Calculated properties

When Pt diffusion along the Σ5 (310)[001] symmetric tilt grain boundary in fcc Rh is calculated with RPBE (remark: the same calculation in r2SCAN missed its lab check; may depend on the cell's width), the Q ∥ [001] (incl. any defect formation) is 1.44 eV, the activation energy in the easiest direction minus the bulk value is -1.92 eV and the activation energy in the easiest direction minus the bulk value, plus the segregation energy is -2.08 eV.